DFT results

Q: What does r2SCAN+D4 give for RhY₃ in Pnma, orthorhombic?
A: The formation energy is -0.50 eV per atom.

Task: estimate the r2SCAN+rVV10 result for Pt3Pb2Se2 in Pmmn.
Answer: formation energy -0.40 eV per atom

Q: What does r2SCAN+rVV10 give for TaTl₂KSe₄ in I4̄2m, tetragonal?
A: The formation energy is -0.89 eV per atom.

Q: What does r2SCAN meta-GGA give for Ga₂PdLa in Cmcm, orthorhombic?
A: The formation energy is -0.80 eV per atom.

Q: What does r2SCAN meta-GGA give for CoLaC₂ in Amm2, orthorhombic?
A: The formation energy is -0.28 eV per atom.

Q: What does r2SCAN+rVV10 give for Al₈Ag₄Cu in I4mm, tetragonal?
A: The formation energy is -0.03 eV per atom.

Task: estimate the r2SCAN meta-GGA result for ordered Ga₀.₇₅Al₀.₂₅S in P2₁/m, monoclinic.
Answer: formation energy -0.85 eV per atom

Task: estimate the r2SCAN meta-GGA result for AgPdAcBa in Amm2, orthorhombic.
Answer: formation energy -0.47 eV per atom

Task: estimate the r2SCAN meta-GGA result for PbSr₂Na₂O₅ in C2/m, monoclinic.
Answer: formation energy -2.04 eV per atom

Task: estimate the r2SCAN meta-GGA result for IrRhSr in Imma, orthorhombic.
Answer: formation energy -0.31 eV per atom

Task: estimate the r2SCAN meta-GGA result for ZrNd₃Sb₅ in P6₃/mcm, hexagonal.
Answer: formation energy -1.12 eV per atom

Q: What does r2SCAN meta-GGA give for BeScSi in P6₃/mmc, hexagonal?
A: The formation energy is -0.63 eV per atom.